DFT results

| compound | space group | method | largest paramagnetic-state d-shell local moment at long times [μB] | maximum instantaneous local moment of a d shell [μB] |
|---|---|---|---|---|
| Co2VGe2 | I4/mmm | PBEsol+DMFT | 2.375 | 2.867 |